With r²SCAN, we obtain for orthorhombic iron copper silicide Fe13Cu2Si4 (Cmcm) a volume of 11.4 Å³/atom.

With r²SCAN, we obtain for As substituting for Se in orthorhombic rubidium selenide (Rb2Se) (Pnma) a room-temperature width of the acceptor's emission band of 0.37 eV and a defect's Huang-Rhys factor of 41.4.